Computed values

crystal  space group  case  theory  remark  isotropic ⁷³Ge hyperfine coupling a [MHz]  axial ⁷³Ge hyperfine coupling b (A∥ = a + 2b) [MHz]
Ge-I  -  divacancy (V2) (VGe–VGe), at the measured lattice, charge -1, spin 1/2, about Cs symmetry, nucleus: Ge with 4 Ge at 2.45 to 2.50 Å, 2.5 Å from the atom with the most spin, mean of 2 alike, the higher in isotropic coupling's size of 2 such  DD-PBE0 on HSE06 geometries  this charge is never the stable one; may be spin-contaminated; the isotropic part lacks core polarization  -12.8  -2.32
zinc-blende SiGe  #216  Si-site vacancy (VSi), an ordered alloy, charge -1, spin 3/2, about Td symmetry, nucleus: Ge with 3 Si at 2.42 Å, with the most spin, mean of 4 alike  PBEsol on HSE06 geometries  the isotropic part lacks core polarization  -58.7  -3.63
argutite (GeO$_{2}$)  -  Ge-site vacancy (VGe), charge -3, spin 1/2, about C1 symmetry, nucleus: Ge with 6 O at 1.86 to 1.92 Å, 1.92 Å from the atom with the most spin  PBEsol on HSE06 geometries  the isotropic part lacks core polarization  10.8  0.19